First-principles data

LDA on r2SCAN+rVV10 geometries predicts that a freestanding HfO$_2$ membrane with ($\bar{1}$11) faces and 5 cation layers, derived from the monoclinic P21/c polymorph (double-sided HF adsorption, 4 per side per 44 Å² cell) (remark: not checked against measurements) has a specific surface energy (mean of both faces, relative to the crystal and free HF at 0 K) of -1.3 J/m2, a relative energy ΔE taking the bulk m-phase (P21/c) and isolated HF at 0 K as zero of -361.1 meV per cation and a total-energy change on adsorption per HF added to the pristine slab (negative if stabilizing) of -1.852 eV. PBEsol on r2SCAN+rVV10 geometries predicts that a substrate-free ($\bar{2}$01) film of beta-Ga$_2$O$_3$ (C2/m) made up of 6 cationic layers (12.2 × 3.0 × 5.8 Å cell setting, +2% equibiaxial strain, adsorbate-free) (remark: not checked against measurements) has a specific surface energy (mean of both faces, relative to the equally strained crystal) of 0.8 J/m2, an energy relative to the bulk β (C2/m) phase without strain of 213.0 meV per cation, an energy of the equally strained crystal that it was cut from relative to the bulk β (C2/m) phase without strain of 16.1 meV per cation and an absolute vacuum-level difference between the two surfaces of 0.00 eV. PBEsol on r2SCAN+rVV10 geometries gives a freestanding Hf$_{0.5}$Zr$_{0.5}$O$_2$ membrane with (001) faces and 6 cation layers, derived from the monoclinic P21/c polymorph (Hf and Zr planes interleaved one by one, +1.5% applied biaxial strain, both faces bare) (remark: not checked against measurements) a specific surface energy (mean of both faces, relative to the equally strained crystal) of 1.6 J/m2, a relative energy (unstrained monoclinic P21/c bulk taken as zero) of 492.1 meV per cation, an energy of the bulk counterpart under the same strain above the strain-free bulk P21/c phase of 22.3 meV per cation and an absolute vacuum-level difference between the two surfaces of 0.08 eV. r2SCAN+rVV10 predicts that an isolated slab of 5 cation layers cleaved from bulk rutile TiO$_2$ (P42/mnm) along the (100) plane (pristine surface) (remark: not checked against measurements) has a specific surface energy (mean of both faces) of 1.2 J/m2 and an absolute vacuum-level difference between the two surfaces of 0.00 eV. optB88-vdW//rev-vdW-DF2 gives the (211) surface of vanadium trialuminide in I4/mmm (outer planes as cut: Al/Al/Al/V at depths of 0.0/0.4/0.8/1.2 Å, axes: 3.8 × 3.8 × 8.3 Å) (remark: not checked against measurements) a specific surface energy (at mid-range chemical potentials) of 1.7 J/m2. PBEsol on r2SCAN+rVV10 geometries predicts that a free-standing α-Al$_2$O$_3$(10$\bar{1}$0) thin film (corundum, R$\bar{3}$c, 12 cation layers) (orientation given for a 4.8 × 4.8 × 13.0 Å bulk cell, each surface carrying 3 adsorbed HCl per 62 Å²) (remark: not checked against measurements) has a specific surface energy (mean of both faces, relative to the crystal and free HCl at 0 K) of 0.8 J/m2, an E − E(bulk R$\bar{3}$c corundum + free HCl) at 0 K of 125.7 meV per cation and a total-energy change on adsorption per HCl added to the pristine slab (negative if stabilizing) of -1.935 eV. r2SCAN+rVV10//rev-vdW-DF2 gives the (10-11) surface of Pd2Si in P-62m (outer planes as cut: Si/Pd/Pd/Pd at depths of 0.0/0.2/0.7/1.0 Å) (remark: not checked against measurements) a specific surface energy (at mid-range chemical potentials) of 2.0 J/m2. PBEsol on r2SCAN+rVV10 geometries gives a freestanding ZrO$_2$ membrane with ($\bar{1}$01) faces and 7 cation layers, derived from the monoclinic P21/c polymorph (pristine surface) (remark: not checked against measurements) a specific surface energy (mean of both faces) of 1.3 J/m2, an excess energy over the monoclinic bulk crystal (space group P21/c) of 418.5 meV per cation and an absolute vacuum-level difference between the two surfaces of 0.00 eV. PBEsol on r2SCAN+rVV10 geometries gives an isolated AlN(0001) slab of 3 cation planes built from the P6_3mc wurtzite phase (2 by 2 cell, the positive face taking up 3 F⁻ and the negative face the same number of H⁺ for every 33 Å²) (remark: not checked against measurements) a specific surface energy (mean of both faces, relative to the crystal and free HF at 0 K) of -0.1 J/m2 and an excess energy over bulk wurtzite (space group P63mc) and isolated HF at 0 K of -18.4 meV per cation. RPBE on rescaled PBEsol geometries gives the (5 5 $\bar{1}$) face of ruthenium aluminide in Pm$\bar{3}$m (unreconstructed, vicinal to (110), second most stable step-edge termination (PBEsol, mid-range chemical potentials), lowest-coordinated atom 7-fold Ru, deficit of 0.5 Al atoms per period relative to bulk plus terraces) (remark: not checked against measurements) a specific surface energy (chemical potentials midway between the pure elements' limits) of 2.4 J/m2. LDA on rescaled PBEsol geometries predicts that the (332) surface of scandium trialuminide (L12 structure, unreconstructed, vicinal to (111), lowest-energy edge termination in PBEsol at midway chemical potentials, whose least coordinated atom is Al with 7 neighbours, with 0.33 fewer Sc atoms per period than the crystal and its terraces would have) (remark: not checked against measurements) has a specific surface energy (chemical potentials midway between the pure elements' limits) of 1.6 J/m2. r2SCAN+rVV10 predicts that a free-standing rock-salt (Fm-3m) MgO(110) slab with 5 cation layers (pristine surface) (remark: not checked against measurements) has a specific surface energy (mean of both faces) of 2.7 J/m2, an energy relative to the bulk rock salt (Fm-3m) phase of 840.8 meV per cation and an absolute vacuum-level difference between the two surfaces of 0.00 eV. r2SCAN+rVV10//rev-vdW-DF2 gives the (10-10) surface of TaSi2 in P6422 (outer planes as cut: Si/Ta2/Si/Si2 at depths of 0.0/0.8/1.5/2.2 Å) (remark: not checked against measurements) a specific surface energy (at mid-range chemical potentials) of 3.0 J/m2. optB88-vdW//rev-vdW-DF2 gives the (011) surface of dinickel silicide in Pnma (outer planes as cut: Ni2/Ni2/Ni2/Si2 at depths of 0.0/0.3/1.2/1.4 Å, axes: 5.0 × 3.7 × 7.0 Å) (remark: not checked against measurements) a specific surface energy (at mid-range chemical potentials) of 2.4 J/m2. r2SCAN+rVV10//rev-vdW-DF2 gives the (11$\bar{2}$2) surface of vanadium disilicide in P6$_2$22 (outer planes as cut: VSi2/VSi2/VSi/Si at depths of 0.0/0.3/1.5/1.6 Å) (remark: not checked against measurements) a specific surface energy of 2.6 J/m2. optB88-vdW//rev-vdW-DF2 gives the (10$\bar{1}$1) surface of pentatitanium trisilicide in P6$_3$/mcm (outer planes as cut: Ti2/Si/Ti/TiSi at depths of 0.0/0.6/0.7/1.0 Å) (remark: not checked against measurements) a specific surface energy (at mid-range chemical potentials) of 2.3 J/m2. RPBE on rescaled PBEsol geometries predicts that the (221) surface of rhodium metal in Fm$\bar{3}$m (unreconstructed (111) vicinal) (remark: not checked against measurements) has a specific surface energy of 2.0 J/m2. rev-vdW-DF2 predicts that the (10-10) surface of WAl5 in P6322 (outer planes as cut: Al3W/Al4/Al3W/Al2 at depths of 0.0/1.4/2.9/4.2 Å) (remark: not checked against measurements) has a specific surface energy of 2.1 J/m2. RPBE//rev-vdW-DF2 predicts that the (01$\bar{1}$1) surface of Ni$_2$Al$_3$ in P$\bar{3}$m1 (outer planes as cut: Al/Ni/Al/Ni at depths of 0.0/0.4/0.9/1.4 Å, axes: 4.0 × 4.0 × 4.9 Å) (remark: not checked against measurements) has a specific surface energy of 1.5 J/m2.